Fe7Pt8Ni (Cmmm, No. 65) / AM05 / density of states within about 0.4 eV of the Fermi energy: 0.865 states/eV per atom / degree of spin polarisation around E_F: -35.78 % / highest spin magnetic moment among all atomic sites: 2.942 Bohr magnetons
YGa2AlN4 (P-42m, No. 111) / PET-MAD-S 1.6 (machine-learned potential) / volume per atom: 13 Å³/atom
BiNiO3 (P4mm, No. 99) / r2SCAN / density of states within about 0.2 eV of the Fermi energy: 0.320 states/eV per atom
SiO2 (C2, No. 5), +2% biaxial strain in the (001) plane / PBE / unit-cell edge length a: 7.817 Å / lattice parameter b: 12.30 Å / cell parameter along the c axis: 4.924 Å / mass per unit volume: 1.855 g/cc / mean distance to the closest neighbouring atom: 1.633 Å / shortest O–X distance (X in the first shell): 1.623 Å; vs experimental value: unstrained SiO2 (α-tridymite): density = 2.27 g/cm³ (298 K)
La2CoIn5Ga5 (I-4m2) / WC / density of states within about 0.4 eV of the Fermi energy: 0.394 states/eV per atom
AgLi3H8N4 (I-4), -1.5% biaxial strain in the (001) plane / AM05 / volume per atom: 8 Å³/atom
NaMgBi (P4/nmm, No. 129) / AM05 / Voigt–Reuss–Hill shear modulus: 13.09 GPa / polycrystalline Young's modulus (Hill): 33.21 GPa / C11: 57.02 GPa / C12: 6.30 GPa / C13: 11.70 GPa / C33: 42.51 GPa
RhNiCu (I4mm), -1% biaxial strain in the (001) plane / LDA / density of states within about 0.2 eV of the Fermi energy: 1.628 states/eV per atom / mean carrier speed at the Fermi energy: 2.234 10⁵ m/s / degree of spin polarisation around E_F: -14.60 % / highest spin magnetic moment among all atomic sites: 0.357 Bohr magnetons
HfZrN2 (P-6m2), -2.4% biaxial strain in the (0001) plane / PBEsol / volume per atom: 11 Å³/atom
SiSSe (P3m1, No. 156) / PBE+D3(BJ) / C44: 12.26 GPa
Sr2CdInBi4 (I-4m2, No. 119) / PET-OMAD-S (machine-learned potential) / C44: 16.90 GPa
Y3CF5 (P-62m, No. 189), at 2 GPa / GLLB-SC / m_e*: 0.58 m_e
Ga4TeSeS2 (P3m1), -3% biaxial strain in the (0001) plane / PBE+D3(BJ) / elastic strain energy: 16.93 meV/atom / average in-plane stress (tensile positive): -3.798 GPa
Ni3Ag2CuSn2 (Pm, No. 6), +0.5% biaxial strain in the (010) plane / PBEsol / maximum distance from Cu to its first-shell neighbors: 2.813 Å / ε_zz (z normal to the (010) plane): -0.487 %
Th2FeS5 (C2/c, No. 15), spins ferromagnetic / LDA / density of states within about 0.4 eV of the Fermi energy: 0.559 states/eV per atom / degree of spin polarisation around E_F: -47.48 % / highest spin magnetic moment among all atomic sites: 2.525 Bohr magnetons
Ga4PAsSb2 (Cm, No. 8), -0.8% biaxial strain in the (001) plane / optB88-vdW / elastic strain energy: 1.137 meV/atom / average in-plane stress (tensile positive): -0.857 GPa